amorphous InGaZnO4 of low density (5.53 g/cm³), O atom (neighbours Ga at 1.84 Å (which has 3 O), Zn at 1.94 Å (4 O), Zn at 1.95 Å (4 O), Zn at 2.36 Å (5 O); 3.33 Å from the defect) at an O vacancy (charge 0; the missing O was bonded to 2 Ga and 3 Zn; nearest metals Zn at 1.7 Å, Ga at 1.7 Å, Ga at 2.3 Å, Zn at 2.4 Å and Zn at 2.5 Å)
functional: r2SCAN with half a core hole
remark: such values missed their lab check; a learned potential made the glass
shift of the onset of the O K-edge absorption (relative to the same atom without the defect): -0.78 eV
shift of the centroid of the O K-edge absorption (relative to the same atom without the defect): 0.24 eV